At the rev-vdW-DF2 level, the surface reaction BH3(ads) + Br(ads) → BH2(ads) + HBr(ads) on W(110) (remark: a lower path, on which other bonds change too, may exist) shows a d(B–H) at the transition state for the bond being cleaved of 4.05 Å, a TS H···Br distance (bond formation) of 1.47 Å, a magnitude of the imaginary frequency at the transition state in the rigid-slab approximation of 25 1/cm, a net Bader charge of the adsorbate at the transition state of -0.69 e and a ZPE difference between transition state and initial state of -0.09 eV.